compound, case, functional, remark, elastic constant C44 [GPa], elastic constant C55 [GPa], elastic constant C66 [GPa]
Mo-substituted orthorhombic Pca2_1 HfO2 (Mo on 6.25% of cation sites) compensated by vacancies on 3.12% of cation sites, "no applied stress, random alloy modelled by one Hf29Mo2O64 SQS, single-domain, axis convention: 1 the longest axis, 3 parallel to P on the fluorite-referenced branch", GGA-PBEsol, not checked against measurements, 81, 82, 119
"o-ZrO2 (Pca2₁, polar) with 1.56% of O sites vacant and uncompensated", "monodomain (001) epilayer, biaxial strain ε∥ = -2%, Zr32O63 cell, longest lattice axis as 1, direction of P from the fluorite parent as 3", r2SCAN+rVV10, not checked against measurements, 91, 101, 146